Task: estimate the optPBE-vdW result for the (100) surface of tetragonal CNTi$_2$W$_2$ (space group I-4m2) (4.2 Å thick film) (remark: doubtful: it includes the strain energy of another functional's geometry).
Answer: surface energy 2.11 J/m2

Q: What does DFT-LDA give for the (010) surface of monoclinic scandium indium selenide Sc$_3$In$_2$Se$_6$ (space group C2/m) (11.5 Å thick film) (remark: doubtful: it includes the strain energy of another functional's geometry)?
A: The surface energy is 0.92 J/m2.

Task: estimate the N12 result for the (10-11) surface of rhombohedral hafnium carbide Hf$_4$C$_3$ (space group R-3m) (11.3 Å thick film) (remark: doubtful: it includes the strain energy of another functional's geometry).
Answer: surface energy 3.41 J/m2

Q: What does WC give for the (10-11) surface of rhombohedral WPd$_4$ intermetallic (space group R-3m) (7.1 Å thick film) (remark: doubtful: it includes the strain energy of another functional's geometry)?
A: The surface energy is 2.27 J/m2.

Q: What does DFT (PBEsol) give for the (100) surface of tetragonal ZrTaAg intermetallic (space group P4/nmm) (8.5 Å thick film)?
A: The surface energy is 2.05 J/m2.

Q: What does SevenNet-l3i5 (machine-learned potential) give for the (001) surface of ullmannite-type IrSbSe (space group P2$_1$3) (9.3 Å thick film)?
A: The surface energy is 0.73 J/m2.

Task: estimate the SevenNet-l3i5 (machine-learned potential) result for the (11-20) surface of rhombohedral SSbSc$_2$ (space group R-3m) (9.5 Å thick film).
Answer: surface energy 0.90 J/m2

Task: estimate the PET-OMAD-S (machine-learned potential) result for the (100) surface of Pt2Cu (space group Pnma) (7.6 Å film).
Answer: surface energy 2.11 J/m2